First-principles data

According to DFT (r2SCAN), YAuGa [Pnma] has an ε″ (interband, 0.5 eV) of 21, an ε″ (interband, 0.75 eV) of 28, an ε″ (interband, 1 eV) of 30, an ε″ (interband, 1.25 eV) of 25, an ε″ (interband, 1.5 eV) of 24 and an ε″ (interband, 2 eV) of 15. According to DFT (r2SCAN), Fe2Al [Cmcm] has an ε″ (interband, 3 eV) of 11 and an ε″ (interband, 5 eV) of 6.6. According to DFT (r2SCAN), Ca2RhCuN [P4/mmm] has an ε″ (interband, 0.5 eV) of 8.7, an ε″ (interband, 0.75 eV) of 8.1, an ε″ (interband, 1 eV) of 20, an ε″ (interband, 1.25 eV) of 25, an ε″ (interband, 1.5 eV) of 17 and an ε″ (interband, 2 eV) of 13. At the DFT (r2SCAN) level, Zn2Ga2Sn [I4/mmm] shows an ε″ (interband, 0.5 eV) of 52, an ε″ (interband, 0.75 eV) of 44, an ε″ (interband, 1 eV) of 47, an ε″ (interband, 1.25 eV) of 77, an ε″ (interband, 1.5 eV) of 68 and an ε″ (interband, 2 eV) of 37. At the DFT (r2SCAN) level, CoIrSi [P4/nmm] shows an ε″ (interband, 3 eV) of 18 and an ε″ (interband, 5 eV) of 9.6. According to DFT (r2SCAN), HfTiRh2 [P4/mmm] has an ε″ (interband, 0.5 eV) of 36, an ε″ (interband, 0.75 eV) of 36, an ε″ (interband, 1 eV) of 34, an ε″ (interband, 1.25 eV) of 36, an ε″ (interband, 1.5 eV) of 27 and an ε″ (interband, 2 eV) of 23. At the DFT (r2SCAN) level, Sr5Pt2In [I4/mcm] shows an ε″ (interband, 3 eV) of 5.6 and an ε″ (interband, 5 eV) of 3.8. According to DFT (r2SCAN), La6ZnGa5 [Immm] has an ε″ (interband, 3 eV) of 10 and an ε″ (interband, 5 eV) of 7.2. At the DFT (r2SCAN) level, CaLa2Zn2 [Cmcm] shows an ε″ (interband, 0.5 eV) of 92, an ε″ (interband, 0.75 eV) of 62, an ε″ (interband, 1 eV) of 42, an ε″ (interband, 1.25 eV) of 32, an ε″ (interband, 1.5 eV) of 27 and an ε″ (interband, 2 eV) of 18. At the DFT (r2SCAN) level, Ca2Cu4GeSi3 [P-4m2] shows an ε″ (interband, 0.5 eV) of 46, an ε″ (interband, 0.75 eV) of 28, an ε″ (interband, 1 eV) of 17, an ε″ (interband, 1.25 eV) of 16, an ε″ (interband, 1.5 eV) of 17 and an ε″ (interband, 2 eV) of 9.0. According to DFT (r2SCAN), Y8Ru3Pt2 [Cmmm] has an ε″ (interband, 0.5 eV) of 56, an ε″ (interband, 0.75 eV) of 40, an ε″ (interband, 1 eV) of 30, an ε″ (interband, 1.25 eV) of 25, an ε″ (interband, 1.5 eV) of 17 and an ε″ (interband, 2 eV) of 17. According to DFT (r2SCAN), Mg2Ga [P-62c] has an ε″ (interband, 3 eV) of 11 and an ε″ (interband, 5 eV) of 2.0. At the DFT (r2SCAN) level, Co4Ni4Rh [I4/mmm] shows an ε″ (interband, 0.5 eV) of 104, an ε″ (interband, 0.75 eV) of 52, an ε″ (interband, 1 eV) of 39, an ε″ (interband, 1.25 eV) of 33, an ε″ (interband, 1.5 eV) of 29 and an ε″ (interband, 2 eV) of 24. At the DFT (r2SCAN) level, CaSc3Pd8 [R3m] shows an ε″ (interband, 0.5 eV) of 96, an ε″ (interband, 0.75 eV) of 54, an ε″ (interband, 1 eV) of 38, an ε″ (interband, 1.25 eV) of 34, an ε″ (interband, 1.5 eV) of 26 and an ε″ (interband, 2 eV) of 23. At the DFT (r2SCAN) level, Sr2Ga2Si [C2/m] shows an ε″ (interband, 3 eV) of 11 and an ε″ (interband, 5 eV) of 6.1. At the DFT (r2SCAN) level, Ba2CuIO6 [I4/mmm] shows an ε″ (interband, 0.5 eV) of 7.1, an ε″ (interband, 0.75 eV) of 4.5, an ε″ (interband, 1 eV) of 3.6, an ε″ (interband, 1.25 eV) of 3.6, an ε″ (interband, 1.5 eV) of 4.4 and an ε″ (interband, 2 eV) of 4.5. At the DFT (r2SCAN) level, NbWZn4 [F-43m] shows an ε″ (interband, 0.5 eV) of 55, an ε″ (interband, 0.75 eV) of 27, an ε″ (interband, 1 eV) of 24, an ε″ (interband, 1.25 eV) of 31, an ε″ (interband, 1.5 eV) of 25 and an ε″ (interband, 2 eV) of 19. According to DFT (r2SCAN), V5Mn4Ir [P4/mmm] has an ε″ (interband, 3 eV) of 22 and an ε″ (interband, 5 eV) of 11. At the DFT (r2SCAN) level, filled skutterudite PrFe4P12 shows an ε″ (interband, 3 eV) of 17 and an ε″ (interband, 5 eV) of 19. According to DFT (r2SCAN), C15 YFe2 has an ε″ (interband, 3 eV) of 14 and an ε″ (interband, 5 eV) of 6.3. At the DFT (r2SCAN) level, La2InAl2 [P4/mbm] shows an ε″ (interband, 0.5 eV) of 35, an ε″ (interband, 0.75 eV) of 34, an ε″ (interband, 1 eV) of 44, an ε″ (interband, 1.25 eV) of 39, an ε″ (interband, 1.5 eV) of 30 and an ε″ (interband, 2 eV) of 26. At the DFT (r2SCAN) level, Sc2Pt3CuSi4 [P-4m2] shows an ε″ (interband, 3 eV) of 13 and an ε″ (interband, 5 eV) of 6.9. At the r²SCAN+rVV10 level, Y8Au3Te4Se [R-3m] shows an ε″ (interband, 0.5 eV) of 66, an ε″ (interband, 0.75 eV) of 29, an ε″ (interband, 1 eV) of 18, an ε″ (interband, 1.25 eV) of 10, an ε″ (interband, 1.5 eV) of 7.8 and an ε″ (interband, 2 eV) of 5.4. According to DFT (r2SCAN), Mg2InSn2 [P4/mbm] has an ε″ (interband, 0.5 eV) of 114, an ε″ (interband, 0.75 eV) of 54, an ε″ (interband, 1 eV) of 34, an ε″ (interband, 1.25 eV) of 37, an ε″ (interband, 1.5 eV) of 51 and an ε″ (interband, 2 eV) of 38.